Computed values

When one Kr atom in vitreous Al₃O₃N (at one cell's bottleneck, in a ring of 6 Al, 3 N and 3 O atoms, centred 1.59 Å from the nearest atom of the undisturbed glass, closest contact Kr to Al 2.43 Å, at the transition state) is calculated with r2SCAN+rVV10 (remark: a learned potential made the glass; bonds of the glass change; one of the path's saddles is unconfirmed, so the barrier may be too low; a lower path may be missing), the net atomic charge on Kr (Bader) is -0.08 e, the maximum atomic displacement of the glass is 1.22 Å, the deformation energy of the glass is 4.35 eV and the strain energy remaining after removal of the gas is 0.34 eV.